compound; symmetry; system; method; remark; result; expt.
orthorhombic Mo2Ru3Co3; Amm2, #38; neutral molybdenum vacancy (site 1 of 2), 32-atom cell, chemical potentials of the pure elements; DFT (PBEsol); -; defect formation energy 3.74 eV; -
orthorhombic TaRh; Pmma, #51; -; PBEsol+SOC; -; density of states within about 0.4 eV of the Fermi level 0.822 states/eV per atom; -
Ca2Ir3Si; R-3m; neutral Si vacancy, 24-atom cell, from the pure elements; optB86b-vdW; doubtful: it includes the strain energy of another functional's geometry; defect formation energy 3.38 eV; -
tetragonal Al7PSb6; I-4m2, #119; neutral aluminum vacancy (site 1 of 4), 28 atoms per supercell; HSE06 hybrid DFT; doubtful: a missing or small moment may come from starting with too little spin, or none; "calculated widest gap near the Fermi level 0.860 eV; calculated gap between filled and empty levels 0.000 eV"; -
monoclinic BaN6; P21/m, #11; (010)-oriented surface, 10.8 Å thin film; DFT (PBEsol); -; ionization energy 5.29 eV; -
NaLiTe; P4/nmm; (100) surface, 6.7 Å film; HSE06 hybrid DFT; -; surface energy 0.41 J/m2; -
beta-MgMoO4; C2/m, #12; zinc substituting for molybdenum (site 2 of 2), sublattice concentration 1/4; DFT (PBEsol); doubtful: the cell isn't fully relaxed; substitution energy 10.88 eV; -
Ti4CuZn; -; (110) film, about 10 Å thick, with Ni for the outermost Cu; HSE06 hybrid DFT; -; net moment 0.29 μB/atom; -
tetragonal Fe4RhPd4; I4/mmm, #139; (110)-oriented surface, 11.2 Å thin film; HSE06 hybrid DFT; -; calculated band gap 0.00 eV; -
beta-BaV2P4O14; -; tin substituting for vanadium, sublattice concentration 1/4; HSE06 hybrid DFT; doubtful; calculated widest gap near the Fermi level 2.225 eV; -
cubic MnRh; Pm-3m, #221; -; SOGGA; -; "density of states within about 0.4 eV of the Fermi level 0.774 states/eV per atom; spin polarisation near the Fermi level 72.92 %; largest spin moment on one atom 3.387 μB"; MnRh (tetragonal CuAu (L1_0) type, P4/mmm): ordered moment 2.3 μB (for Mn, 77 K, neutron diffraction)
purple plague (AuAl2); Fm-3m, #225; ruthenium substituting for gold, sublattice concentration 1/8; r2SCAN+rVV10; -; density of states within about 0.4 eV of the Fermi level 0.343 states/eV per atom; -
Ti2PtNi2; -; (100) thin film, thickness ≈ 10 Å, indices referred to the ordered cell, Fe substituted for the outermost Ni; r2SCAN meta-GGA; doubtful; "density of states within about 0.2 eV of the Fermi level 0.779 states/eV per atom; spin polarisation near the Fermi level -23.18 %; largest spin moment on one atom 3.109 μB"; -
cubic MnFe2Ge; F-43m, #216; (110)-oriented surface, 4.0 Å thin film; DFT (PBEsol); -; "mean distance to the nearest neighbour 2.389 Å; distance between the film's outermost nuclei 2.605 Å; shortest distance between two atoms 2.349 Å"; -
orthorhombic CuAlSTe; I212121, #24; cadmium substituting for aluminum, sublattice concentration 1/8; r2SCAN+D3(BJ); doubtful: it includes the strain energy of another functional's geometry; substitution energy 1.07 eV; -
trigonal Pd2Te3; P-3m1, #164; (10-10)-oriented surface, 10.6 Å thin film; DFT (PBEsol); -; surface energy 0.53 J/m2; -